Computed values

Hf2WSi6 (C222) | SevenNet-0 (machine-learned potential) | K0 171 GPa
Fe2Si (P-3m1), +0.75% shear strain between [0001] and [11-20] | HSE06 (remark: doubtful) | strain energy -0.628 meV per atom | shear stress σs -2.740 GPa
MgCN2 (P63/mmc), at 1.5 GPa | DD-RSH-CAM | calculated min. direct gap 6.912 eV
Pb3S4 (Pbam) | r2SCAN-L | cell volume per atom 27.0 A^3/atom
LaRuZn (P-6m2) | optB88-vdW | cell volume per atom 22.2 A^3/atom
AgAu2CaZn2 (#164) | HSE06 | formation energy per atom -0.41 eV atom⁻¹
CaCo2O6 (P-31m), +2.25% uniaxial strain along [11-20] | r²SCAN (remark: doubtful: the cells may differ in a second way, such as a distortion that only some of them made, so their differences needn't come from the stated change) | mean nearest-neighbour distance 1.869 Å | shortest Co nearest-neighbour distance 1.804 Å | longest Co–neighbour distance in the first coordination sphere 1.847 Å
CScSnZr (#186) | PBEsol | elastic tensor component C33 222.5 GPa | elastic tensor component C44 75.21 GPa | Poisson's ratio νH in the Hill approximation 0.220 | longitudinal acoustic velocity (polycrystalline average) 6.025 km s⁻¹ | transverse elastic wave velocity in the polycrystal 3.610 km s⁻¹ | θD^el 456.8 K